Crystal & System & Functional & Remark & Result \\
\hline
amorphous MoO3 surface bearing 4.1 OH groups per square nanometer, a model of the native oxide on Mo metal & trichloro(cyclopentadienyl)hafnium adsorbed, 1.46 nm² of surface per supercell & r2SCAN+rVV10 & one patch of a glass that a learned potential made & shortest distance from the molecule's Hf to the surface's O 2.19 Å; shortest distance from the molecule's Cl to the surface's H 2.13 Å; elongation of the molecule's most stretched Hf-Cl bond on adsorption 9 %; net Bader charge of the adsorbed molecule 0.11 e \\
amorphous WO3 with 4.1 OH per nm² (a model of tungsten's native oxide) & HfCl4 adsorbed on a full inhibitor layer of acetic acid (bound by AcOH + OH* → C2H3O2* + H2O; 3.4 per nm²), 1.46 nm² cell & r2SCAN+rVV10 & one patch of a glass that a learned potential made & shortest distance from the molecule's Hf to the surface's O 2.28 Å; shortest distance from the molecule's Hf to an inhibitor's O 2.27 Å; height of the precursor's Hf above the undisturbed layer's top heavy atom -0.2 Å; net Bader charge of the adsorbed molecule -0.05 e \\
w-CoO(0001) with a bridging OH density of 5.7 × 10¹⁴ cm⁻² (Co native oxide model) & (cyclopentadienyl)trimethoxohafnium adsorbed, 1.40 nm² of surface per supercell & r2SCAN+rVV10 & includes a rearrangement of the surface & shortest distance from the molecule's Hf to the surface's O 1.92 Å; shortest distance from the molecule's O to the surface's Co 2.01 Å; elongation of the molecule's most stretched Hf-O bond on adsorption 17 %; net Bader charge of the adsorbed molecule -0.11 e \\
amorphous Al2O3 with 7.2 OH per nm² & Hf(NO3)4 adsorbed, 1.11 nm² cell & r2SCAN+rVV10 & includes a surface proton's move; one patch of a glass that a learned potential made; the slab has a lower form & shortest distance from the molecule's Hf to the surface's O 2.13 Å; shortest distance from the molecule's O to the surface's H 2.16 Å; elongation of the molecule's most stretched Hf-O bond on adsorption 5 %; net Bader charge of the adsorbed molecule -0.16 e \\